First-principles data

We ran LDA on Ag<sub>2</sub>Al (space group P2<sub>1</sub>/m) and found that its calculated VBM–CBM gap is 0.0 eV.

We ran HSE06 on Sn<sub>2</sub>PbSi (space group P-6m2) (-2% uniaxial strain along [0001]) and found that its calculated VBM–CBM gap is 0.0 eV.